{"compound": "Cs3AlGe2O7", "space_group": "C2/c, no. 15", "method": "the Bethe-Salpeter equation (on r2SCAN's bands)", "total oscillator strength per unit volume of the lowest-energy bright exciton [per nm³]": 0.35, "ΔEST [meV]": 251.5, "first bright exciton's oscillator strength in its most strongly absorbed polarisation [per nm³]": 1.0, "Bethe-Salpeter binding energy Eb of the first singlet exciton [eV]": 0.960, "splitting between the lowest singlet and the lowest bright exciton [meV]": 36, "splitting between the lowest singlet and the first non-dark singlet [meV]": 36}
{"compound": "NaIrSn4", "space_group": "I4/mcm, no. 140", "method": "DFT-r2SCAN", "spectral bandwidth of optical hyperbolicity [eV]": 0.00, "chroma C*": 8, "lightness L*": 76, "a* (CIE 1976 L*a*b*)": 0.00, "b* color value (+ yellow, − blue)": 8, "minimum plasma frequency over polarization directions [eV]": 2.51}
{"compound": "potassium nonahydridorhenate", "space_group": "P-62m, no. 189", "method": "DFT-r2SCAN", "static dielectric constant": 6.9}
{"compound": "rocksalt chromium nitride", "method": "DFT-r2SCAN", "density ρ [g cm⁻³]": 6.17, "formation energy with respect to competing phases [meV/atom]": -321, "cohesive energy Ec [eV atom⁻¹]": 5.00, "measured": "density 6.1 g/cm³ (NaCl type, X-ray density, X-ray powder diffraction), cohesive energy 5.14 eV per atom (NaCl type)"}
{"compound": "Li2TaVO6", "space_group": "R3, no. 146", "method": "DFT-r2SCAN", "calculated band gap [eV]": 2.81}
{"compound": "CdBeGeSe4", "space_group": "I-4, no. 82", "system": "temperature: 300, carriers: holes, doping: 19", "method": "r2SCAN's bands with HSE06's correction to the gap (with spin-orbit coupling)", "calculated band gap in the presence of spin-orbit coupling [eV]": 2.66}
{"compound": "cubic perovskite cesium tantalate", "method": "DFT-HSE06", "calculated lowest direct bandgap [eV]": 3.11}
{"compound": "gold dioxide", "space_group": "P42/mnm, no. 136", "method": "DFT-PBEsol", "density ρ [g cm⁻³]": 10.81, "Fermi-level density of states [per eV per atom]": 0.29}
{"compound": "Li2PbS2", "space_group": "P-3m1, no. 164", "method": "r2SCAN+rVV10", "volume [Å³/atom]": 20.0}
{"compound": "BaSbO3", "space_group": "R-3, no. 148", "method": "r2SCAN+rVV10", "static dielectric constant": 43.6}
{"compound": "NeHfCl3", "space_group": "P63/mmc, no. 194", "method": "r2SCAN+rVV10, for the best-conducting or the mean polarisation", "photon energy at which the imaginary part of the interband dielectric function reaches 1 (highest-conductivity polarization or polarization average) [eV]": 0.35, "lowest plasmon energy for the most conductive or the average polarisation [eV]": 2.49}
{"compound": "KTl4S2I", "space_group": "I4/mcm, no. 140", "method": "r2SCAN+rVV10", "formation energy per atom [eV atom⁻¹]": -0.70}
{"compound": "TaWN2", "space_group": "P-6m2, no. 187", "method": "DFT-r2SCAN", "density ρ [g cm⁻³]": 15.58, "formation energy with respect to competing phases [meV/atom]": 209, "cohesive energy Ec [eV atom⁻¹]": 7.10, "Fermi-level density of states [per eV per atom]": 0.41}
{"compound": "CsBeI3", "space_group": "R3m, no. 160", "method": "DFT-r2SCAN", "formation energy per atom [eV atom⁻¹]": -1.12}
{"compound": "SrTl2In", "space_group": "P4/mmm, no. 123", "method": "DFT-r2SCAN", "formation energy per atom [eV atom⁻¹]": -0.32}
{"compound": "wurtzite boron phosphide", "method": "DFT-r2SCAN", "formation energy per atom [eV atom⁻¹]": -0.47, "measured": "BP (cubic, F-43m): formation enthalpy -29 kcal/mol (295 K, from violet phosphorus)"}
{"compound": "RbSrBi2O6", "space_group": "Fm-3m, no. 225", "system": "wavelength: 633, thickness: 10", "method": "DFT-PBE", "b* color value (+ yellow, − blue)": -4, "chroma C*": 4, "solar absorptivity of a planar surface [%]": 66, "daylight transmission through a film of thickness 10 nm [%]": 78, "spectral bandwidth of optical hyperbolicity [eV]": 0.00}
{"compound": "CaPb4(PO4)3(OH)", "space_group": "P63, no. 173", "method": "DFT-r2SCAN", "formation energy per atom [eV atom⁻¹]": -2.19}
{"compound": "bismuth chloride", "space_group": "Cmcm, no. 63", "method": "r2SCAN+D4", "conduction-band effective mass [m_0]": 0.57}
{"compound": "Li3BiBr6", "space_group": "R3, no. 146", "method": "DFT-r2SCAN", "density ρ [g cm⁻³]": 4.41, "formation energy with respect to competing phases [meV/atom]": 19}
{"compound": "YRu3B2", "space_group": "P6/mmm, no. 191", "method": "DFT-PBEsol", "density ρ [g cm⁻³]": 8.91, "Fermi-level density of states [per eV per atom]": 0.58}
{"compound": "Li2ZrMoO6", "space_group": "R3, no. 146", "method": "DFT-HSE06", "calculated lowest direct bandgap [eV]": 4.31, "density ρ [g cm⁻³]": 4.61, "formation energy with respect to competing phases [meV/atom]": 127}
{"compound": "lithium zinc germanate", "space_group": "I-4m2, no. 119", "method": "r2SCAN, averaged at 300 K", "direction-averaged hole mass [m_0]": 1.97}
{"compound": "AlSbO4", "space_group": "I-4", "method": "r2SCAN+rVV10", "density ρ [g cm⁻³]": 3.21, "formation energy with respect to competing phases [meV/atom]": 347, "cohesive energy Ec [eV atom⁻¹]": 5.03}
{"compound": "Li2HgGeO4", "space_group": "I-42m, no. 121", "method": "DFT-PBEsol", "total magnetic moment per atom [μ_B/atom]": 0.00}
{"compound": "Ti2Ge2SbTe", "space_group": "P4mm", "method": "phonons alone in r2SCAN, at 300 K", "mean free path of conduction electrons at 300 K with the r2SCAN meta-GGA [nm]": 8.2}
{"compound": "SrMg7P", "space_group": "I4mm, no. 107", "method": "DFT-PBEsol", "formation energy per atom [eV atom⁻¹]": -0.21}
{"compound": "RbLiSiF6", "space_group": "P63mc", "method": "DFT-r2SCAN", "volume [Å³/atom]": 13.7}
{"compound": "PbLa2Se4", "space_group": "I-42d, no. 122", "method": "r2SCAN+rVV10", "remark": "without LO-TO splitting", "highest optical phonon frequency at Γ [cm⁻¹]": 172}
{"compound": "magnesium metaphosphate", "space_group": "P-31m, no. 162", "system": "temperature: 300", "method": "Boltzmann equation in PET-MAD (on a structure that the potential relaxed and DFT didn't)", "Tr(κL)/3 at 300 K (BTE, ML interatomic potential) [W m⁻¹ K⁻¹]": 34.00, "maximum directional lattice thermal conductivity κ_lat at T = 300 K (BTE with MLIP force constants) [W m⁻¹ K⁻¹]": 43.80, "phonon thermal conductivity κph in the direction where it is lowest, from the Boltzmann equation with an ML potential at 300 K [W m⁻¹ K⁻¹]": 14.2, "max/min LTC anisotropy at 300 K (MLIP-BTE)": 3.08, "average isotopically pure lattice thermal conductivity at 300 K (BTE, machine-learning potential) [W m⁻¹ K⁻¹]": 34.70, "average phonon linewidth as a percentage of frequency at 300 K from a BTE calculation with a machine learning potential (MLP) [%]": 0.7}
{"compound": "NaAsTe2", "space_group": "R-3m, no. 166", "method": "r2SCAN, of the electrons alone, at long wavelengths", "real part of the refractive index": 4.090, "birefringence Δn": 1.873}
{"compound": "Pb2OF2", "space_group": "P42/nmc, no. 137", "method": "DD-r2SCANH with spin-orbit coupling", "calculated band gap [eV]": 4.59}